{"compound": "NH₂/NH-terminated β-Si₃N₄(0001) (6.0 NH₂/nm², 6.0 NH/nm²)", "system": "etch step (*N)2(*NH)Si(OCH3) + HF(g) → (*N)2SiF(OCH3)···*NH2 (HF adding across the Si-N back bond (to *NH)), 1.50 nm² cell", "method": "r2SCAN+rVV10", "remark": "not checked against measurements", "ΔE_ads prior to reaction (< 0 when bound) [eV]": -0.77, "reaction energy ΔEr (product relative to isolated reactants) [eV]": 0.31, "reaction energy from separated reactants to product at the most favorable site found [eV]": 0.20}
{"compound": "(110)-oriented rutile TiO₂ with a bare surface", "system": "etch step CF4(g) → CF3 (on 1 O and 1 Ti) + F (on 1 Ti) (CF4 breaking its C-F bond), 1.15 nm² cell", "method": "r2SCAN+rVV10", "remark": "not checked against measurements; sensitive to the slab's thickness", "ΔE_ads before reaction (negative if bound) [eV]": -0.43, "ΔE from the separated reactants to the product [eV]": -1.80}
{"compound": "amorphous SiO2 with 4.1 OH per nm²", "system": "etch step (*O)SiF3 + FNO(g) → *ONO + SiF4(g) (FNO breaking the last Si-O back bond; once the site has reacted with 2 HF), at the Si that starts bonded to F at 1.56, F at 1.57, F at 1.57 and O at 1.60 Å, whose 1.60 Å bond breaks, 1.45 nm² cell", "method": "r2SCAN+rVV10", "remark": "not checked against measurements; one patch of a glass that a learned potential made; one site of one small amorphous model; the surface is metastable, as it has a lower form", "ΔE_ads prior to reaction (< 0 when bound) [eV]": -0.45, "energy of the separated products relative to the separated reactants [eV]": 0.03, "reaction energy from separated reactants to adsorbed products [eV]": -0.20, "E_des of the gaseous product [eV]": 0.23}
{"compound": "H-terminated Si₀.₅Ge₀.₅(100)-(2×1) with one H per dimer atom", "system": "etch step (*Si)Si(OH)3 + H2O(g) → *SiH + Si(OH)4(g) (H2O breaking the last Si-Si back bond; once the site has reacted with 2 H2O), at the Si that starts bonded to O at 1.63, O at 1.64, O at 1.65 and Si at 2.36 Å, whose 2.36 Å bond breaks, 1.22 nm² cell", "method": "HSE06-D3(BJ)//r2SCAN+rVV10", "remark": "not checked against measurements; one random arrangement of the alloy", "ΔE_ads prior to reaction (< 0 when bound) [eV]": -0.43}
{"compound": "Ge(100)-(2×1), with one H on each dimer atom", "system": "etch step (*Ge)GeF3 + H2O(g) → *GeH + GeF3(OH)(g) (H2O breaking the last Ge-Ge back bond; once the site has reacted with 2 HF), 1.28 nm² cell", "method": "RPBE//r2SCAN+rVV10", "remark": "not checked against measurements", "ΔE_ads prior to reaction (< 0 when bound) [eV]": 0.02}
{"compound": "otherwise Cl-covered Si(001)-2×1", "system": "reaction SiH3CH3(g) → SiH2CH3* + H* (dissociative adsorption) at the two atoms of one dimer (bare Si and bare Si), 2.36 nm² cell", "method": "r2SCAN+rVV10", "remark": "not checked against measurements", "adsorption energy of the reactant before it reacts (negative values mean binding) [eV]": -0.77, "ΔE_rxn from the separated reactants to the product [eV]": -2.51}
{"compound": "bare rutile SnO2(110)", "system": "reaction MoO2Cl2 → MoO2Cl* + Cl* (dissociative adsorption), 1.29 nm² cell", "method": "rev-vdW-DF2//r2SCAN+rVV10", "remark": "not checked against measurements; sensitive to the slab's thickness", "adsorption energy of the reactant before it reacts (negative values mean binding) [eV]": -1.62, "ΔE_rxn from the separated reactants to the product [eV]": -1.94, "reaction energy at the most stable site found, from separated reactants to product [eV]": -2.68}
{"compound": "α-AlF3(01-12) with one added AlF3 unit", "system": "ligand transfer F* + AlH(CH3)2 → H* + AlF(CH3)2, which hands H to the added Al atom (originally bonded to 5 F), 1.92 nm² cell", "method": "RPBE//r2SCAN+rVV10", "remark": "not checked against measurements", "ΔE_ads before reaction (negative if bound) [eV]": -1.46, "net reaction energy including product desorption, relative to the separated reactants [eV]": -0.29}
{"compound": "fluorinated α-Al2O3(0001), with 10.2 F per nm²", "system": "ligand transfer F* + AlCl(CH3)2 → CH3* + AlFCl(CH3), which hands CH3 to a top Al atom (originally bonded to 2 O and 2 F), 1.37 nm² cell", "method": "RPBE//r2SCAN+rVV10", "remark": "not checked against measurements; the starting site has a lower form", "ΔE_ads before reaction (negative if bound) [eV]": -0.67, "net reaction energy including product desorption, relative to the separated reactants [eV]": -0.23, "reaction energy from the separated reactants to the adsorbed products, before desorption [eV]": -0.23, "energy change on desorption of the gaseous product [eV]": 0.00}
{"compound": "O(2×1)/Mo(110) (θ = 0.50 ML, threefold hollow)", "system": "reaction WF6 → WF5* + F* (dissociative adsorption), 1.12 nm² cell", "method": "rev-vdW-DF2//r2SCAN+rVV10", "remark": "not checked against measurements", "adsorption energy of the reactant before it reacts (negative values mean binding) [eV]": -0.41, "reaction energy at the most stable site found, from separated reactants to product [eV]": -1.01}
{"compound": "hydroxylated (-111) surface of monoclinic HfO₂, bearing 2.3 terminal and 2.3 bridging OH groups per square nanometre", "system": "reaction O-H* + AlMe3 → O-AlMe2* + CH4 (first ligand exchange), 1.31 nm² cell", "method": "ωB97M-V//r2SCAN+rVV10", "remark": "not checked against measurements", "adsorption energy of the reactant before it reacts (negative values mean binding) [eV]": -2.16, "overall reaction energy, from separated reactants to separated products [eV]": -3.11, "E(separated products, best site found) − E(separated reactants) [eV]": -3.35, "reaction energy from separated reactants to adsorbed products, before desorption [eV]": -3.24, "ΔE_des of the gaseous product [eV]": 0.13}
{"compound": "bare β-Ga2O3(010)", "system": "ligand transfer O* + Hacac → O-H* + acac*, which hands acac to a top Ga atom (originally bonded to 3 O), 1.37 nm² cell", "method": "r2SCAN+rVV10", "remark": "not checked against measurements; the surface is metastable, as it has a lower form", "ΔE_ads before reaction (negative if bound) [eV]": -2.02, "ΔE from the separated reactants to the product [eV]": -3.34}
{"compound": "bare InP(110) surface", "system": "reaction Zn(CH3)2(g) → ZnCH3* + CH3* (dissociative adsorption; ZnCH3 goes to the P atom and CH3 to the In atom) at two top atoms that surface each other across a trough (bare In and bare P), 1.47 nm² cell", "method": "rev-vdW-DF2//r2SCAN+rVV10", "remark": "not checked against measurements", "adsorption energy of the reactant before it reacts (negative values mean binding) [eV]": -0.63, "ΔE_rxn from the separated reactants to the product [eV]": -0.66}
{"compound": "hydrogen-terminated AlN(000-1) surface", "system": "reaction Al(CH3)3(g) + H* → Al(CH3)2* + CH4(g) (exchange with a surface group; the molecule's C atom bonds to the surface group's H atom, and the rest of the molecule stays on the surface) at a surface N atom, H on three top atoms in four, 1.00 nm² cell", "method": "HSE06-D3(BJ)//r2SCAN+rVV10", "remark": "not checked against measurements", "adsorption energy of the reactant before it reacts (negative values mean binding) [eV]": -2.47, "overall reaction energy, from separated reactants to separated products [eV]": -1.85, "reaction energy from separated reactants to adsorbed products, before desorption [eV]": -2.09, "ΔE_des of the gaseous product [eV]": 0.24}
{"compound": "a-InGaZnO₄ with 6.9 OH/nm²", "system": "reaction O-ZnEt* + H2O → O-Zn(OH)* + C2H6 (co-reactant's ligand exchange; following O-H* + ZnEt2 → O-ZnEt* + C2H6; the grafted Zn is bonded to two O of the surface), 1.16 nm² cell", "method": "RPBE//r2SCAN+rVV10", "remark": "not checked against measurements; one patch of a glass that a learned potential made", "adsorption energy of the reactant before it reacts (negative values mean binding) [eV]": -0.21, "overall reaction energy, from separated reactants to separated products [eV]": 0.34, "E(separated products, best site found) − E(separated reactants) [eV]": -0.80, "reaction energy from separated reactants to adsorbed products, before desorption [eV]": 0.45, "ΔE_des of the gaseous product [eV]": -0.11}
{"compound": "4H-SiC(0001), with one OH on each top Si atom", "system": "etch step (*C)3Si(OH) + HF(g) → (*C)3SiF + H2O(g) (HF replacing OH), 0.98 nm² cell", "method": "rev-vdW-DF2//r2SCAN+rVV10", "remark": "not checked against measurements; on the hexagonally stacked one of this polytype's two terraces", "ΔE_ads prior to reaction (< 0 when bound) [eV]": -0.50, "energy of the separated products relative to the separated reactants [eV]": -0.12, "reaction energy from separated reactants to adsorbed products [eV]": -0.58, "E_des of the gaseous product [eV]": 0.46}
{"compound": "bare NiAl(110)", "system": "etch step HCl(g) → Cl (on 1 Al and 2 Ni) + H (on 1 Al and 1 Ni) (HCl breaking its H-Cl bond), 0.92 nm² cell", "method": "rev-vdW-DF2//r2SCAN+rVV10", "remark": "not checked against measurements", "ΔE_ads before reaction (negative if bound) [eV]": -0.23, "ΔE from the separated reactants to the product [eV]": -1.13}
{"compound": "bare (001) face of GaAs with the β-type centered (4×4) reconstruction", "system": "reaction Si2H6(g) → SiH3* + SiH3* (dissociative adsorption) at the two atoms of one dimer (bare As and bare As), the dimer is the middle one of its block, 1.28 nm² cell", "method": "HSE06-D3(BJ)//r2SCAN+rVV10", "remark": "not checked against measurements", "adsorption energy of the reactant before it reacts (negative values mean binding) [eV]": -0.57}